## LuIrBe (P6_3/mmc)
PBEsol, quasi-harmonic to first order results
PBEsol coefficient of linear thermal expansion (CLTE) at 300 K, averaged over the three axes: 8.6 ×10⁻⁶ K⁻¹
average linear thermal expansion coefficient from 300 to 1000 K calculated with PBEsol: 9.3 ×10⁻⁶ K⁻¹
Grüneisen γ (PBEsol, 300 K): 1.41
thermal pressure coefficient αK_T at 300 K (PBEsol): 3.19 MPa/K

## Cs2MnTe2 (Ibam)
r2SCAN+rVV10 results
largest atomic magnetic moment: 4.33 μ_B
μ0M: 0.00 T
energy by which FM order is favored over the best competing order: -95 meV per magnetic atom

## BC2P (I-42d)
AFQMC on cohesion (against r2SCAN) results
ΔE_coh (AFQMC − DFT): -0.02 eV per atom

## La6Al2As7 (R-3)
r2SCAN results
atomic volume: 28 Å³/atom

## ErPtSi (P-62m)
PBE results
remark: 4f moments left out
net spin moment: 0.0 μB/atom

## LiI·6H2O (R-3)
r2SCAN+D3 results
ΔHf: -1.1 eV per atom

## NaCr2O4 (C2/m), transition: Curie
r2SCAN linear response results
linear-response Curie–Weiss temperature ΘCW: 561 K
magnon band width W_mag (linear-response method): 209 meV

## lithium rubidium molybdate (R3c)
r2SCAN results
net spin moment: 0.0 μB/atom

## NbNi3B4 (P6_3/m)
PBE results
D_calc: 7.14 g/cm^3
decomposition energy ΔEd (compound minus competing phases): 65 meV/atom
cohesive energy Ec: 6.17 eV per atom
N(EF): 0.53 per eV per atom

## NdPt2Zn4 (P4_2/mnm)
r2SCAN results
atomic volume: 17 Å³/atom

## Ba2AsBr (R-3m)
G0W0 with the Bethe-Salpeter equation (from r2SCAN) results
calculated Eg^opt (G0W0+BSE): 2.02 eV
lowest direct exciton energy (G0W0+BSE): 2.02 eV
calculated electron–hole binding energy counted in the optical gap E_opt: 0.25 eV

## MgV2O5 (Cmcm)
PBEsol results
frontier d-band width: 1.06 eV
largest hopping integral in the frontier d bands: 0.100 eV
dimensionality of the network of ions linked by large transfer integrals: 2
on-site energy spread within the frontier d manifold: 0.00 eV

## OsSe2 (Pa-3)
HSE06+D3 results
calculated minimum vertical gap between the valence and conduction bands: 0.91 eV
D_calc: 11.39 g/cm^3

## RaAg2S2 (I4/mmm)
HSEsol results
calculated band gap: 1.6 eV

## MgHf4S5 (P63/mmc)
HSE06 results
calculated band gap: 0.0 eV

## Y2Ni2BiSb (Cm)
r2SCAN results
ΔHf: -0.9 eV per atom

## SrEuAs2 (P6_3/mmc)
r2SCAN results
net spin moment: 0.0 μB/atom

## MnCl2 (I-42d)
r2SCAN results
calculated minimum vertical gap between the valence and conduction bands: 4.10 eV

## Pa3VSb5 (P63/mcm)
r2SCAN+rVV10 results
largest atomic magnetic moment: 2.33 μ_B
μ0M: 0.33 T
abs((N_↑ − N_↓)/(N_↑ + N_↓)) at EF: 70 %
energy by which FM order is favored over the best competing order: 8 meV per magnetic atom

## LuBiCl6 (C2)
r2SCAN+rVV10 results
atomic volume: 30 Å³/atom

## Li2NbH7 (Amm2)
r2SCAN results
ΔHf: -0.3 eV per atom

## MnFeOF3 (P-1)
r2SCAN+U results
net spin moment: 0.0 μB/atom

## AgAuBr3Cl (Cc), spin polarisation off
r2SCAN+rVV10 results
ΔHf: -0.4 eV per atom

## NaBeBO3 (P-1)
r2SCAN results
net spin moment: 0.0 μB/atom